Simulation summary

formula; symmetry; system; experimental value; theory; remark; result
dhcp Al; P63/mmc; neutral Al vacancy (site 2 of 2), 48-atom cell; -; PBEsol+D3(BJ); doubtful; density of states within about 0.4 eV of the Fermi level 0.426 states/eV per atom
TiGeO₄; Cmmm, orthorhombic; (010) face, t_film = 6.5 Å; -; BLYP; -; electron affinity 5.74 eV
Sn3GeSe8; P-3m1; sheet, 1 layer; -; r²SCAN+rVV10; -; ionization energy 6.18 eV
RuTiO₄; P4̄2₁m, tetragonal; -; -; GGA-PBE; -; "lattice constant a 4.665 Å; lattice constant c 5.879 Å; density 5.528 g/cm³; mean distance to the nearest neighbour 1.946 Å; shortest distance between two atoms 1.945 Å"
BAlP2; R3m; (11-20) surface, 8.8 Å film; -; GGA-PBEsol; -; surface energy 0.79 J/m2
ordered Pd₃Zn₀.₅Hg₀.₅; P6̄m2, hexagonal; -; -; DFT-LDA; -; volume 14.6 Å³/atom
GeSb₂SeTe₃; R3m, rhombohedral; two-dimensional (2D) nanosheet, 1-layer; -; rev-vdW-DF2; doubtful; electron affinity 5.24 eV
ordered Ta₀.₅Nb₀.₅As; Imm2, orthorhombic; (010) face, t_film = 3.4 Å; -; GGA-PBEsol; -; surface energy 1.98 J/m2
rock-salt BN; -; -; -; MACE-MPA-0 (machine-learned potential); -; highest zone-centre vibration of the computed cell 873.5 cm⁻¹
Ga₃AsSb₂; I4̄m2, tetragonal; (100) face, t_film = 6.3 Å; -; GGA-PBEsol; -; surface energy 0.61 J/m2
AlGaPSb; R3m, rhombohedral; -; -; r²SCAN; -; density of states within about 0.4 eV of the Fermi level 0.025 states/eV per atom
NbSbO₅; Cc, monoclinic; neutral niobium vacancy, calculated in a cell of 28 atoms; -; GGA-PBE; -; net spin moment of the cell 5 μB
Si₂CGe; R3m, rhombohedral; (112̄0) face, t_film = 5.3 Å; -; GGA-PBE; -; density of states within about 0.2 eV of the Fermi level 0.482 states/eV per atom
AgLi₃; P6₃/mmc, hexagonal; -; -; RPBE; -; density of states within about 0.2 eV of the Fermi level 0.361 states/eV per atom
SnTiSe₄; P3̄m1, trigonal; neutral tin vacancy, 24-atom supercell, referenced to the pure elements; -; rSCAN; doubtful: it includes the strain energy of another functional's geometry; formation energy 4.25 eV
ThPb; R-3m; (11-20) surface, 8.7 Å film; -; DFT-LDA; doubtful: it includes the strain energy of another functional's geometry; surface energy 1.10 J/m2
ordered Ge₀.₇Si₀.₃; Cm, monoclinic; neutral silicon vacancy (site 1 of 2), calculated in a cell of 30 atoms; -; GGA-PBEsol; -; "mean outward shift of the defect site's first shell of neighbours -0.395 Å; largest shift of a host atom 0.767 Å"
beta-HgS; F-43m; -; formation enthalpy = -53.6 kJ/mol (black, cubic); GGA-PBE; -; formation energy -0.17 eV/atom
Cu2MnSn; Cmcm; (001) surface, 8.6 Å film; -; GGA-PBEsol; -; net magnetic moment 0.93 μB/atom
rutile IrO₂; -; (100) face, t_film = 4.5 Å; -; DFT-LDA; -; surface energy 2.61 J/m2
InScYN₃; C2/m, monoclinic; -; -; WC; doubtful: it includes the strain energy of another functional's geometry; formation energy -1.19 eV/atom
VTiS₄; P2/m, monoclinic; two-dimensional (2D) nanosheet, 1-layer; -; PBE+D3(BJ); -; density of states within about 0.2 eV of the Fermi level 0.561 states/eV per atom
Al4N3P; P3m1; -; -; r²SCAN; -; lowest optical phonon at the zone centre (negative if imaginary) 111.5 cm⁻¹
Al₂VTiO₆; R3̄, rhombohedral; -; -; PBEsol+U; -; largest spin moment on one atom 2.367 μB